{"compound": "Nb2CS2/ML WSe2 contact", "method": "r2SCAN+rVV10 with HSE06 band edges", "remark": "this method failed a lab check: a barrier's change between two contacts, against spectra", "electron injection barrier [eV]": 1.84, "hole injection barrier [eV]": -0.0909}
{"compound": "fcc Pt (110) on a trirutile Bi2MgO6 (110) substrate", "method": "r2SCAN+rVV10 with HSE06 band edges", "remark": "this method failed a lab check: a barrier's change between two metals on one substrate", "electron injection barrier [eV]": -0.899, "hole injection barrier [eV]": 1.97}
{"compound": "MAX-phase Ti2AlN (0001) on a tetragonal AuI (001) substrate", "method": "r2SCAN+rVV10 with HSE06 band edges", "remark": "this method failed a lab check: a barrier's change between two metals on one substrate", "electron injection barrier [eV]": 0.890, "hole injection barrier [eV]": 1.21}
{"compound": "bcc Mo (110) on an orthorhombic Sr2Ta2O7 (010) substrate", "method": "r2SCAN+rVV10 with HSE06 band edges", "remark": "this method failed a lab check: a barrier's change between two metals on one substrate", "electron injection barrier [eV]": -0.0701, "hole injection barrier [eV]": 4.43}